Calculated properties

aqueous-phase [MoOCl(OH)2(H2O)2], distorted octahedral geometry, doublet spin state; ωB97M-V/SMD//B3LYP-D4 with no outer waters; spin population ρs(Mo): 0.98
aqueous-phase [MoOF2(OH)(H2O)2], distorted octahedral geometry, doublet spin state; ωB97M-V/SMD//B3LYP-D4 with no outer waters (remark: a structure keeps a stray imaginary mode); spin population ρs(Mo): 0.95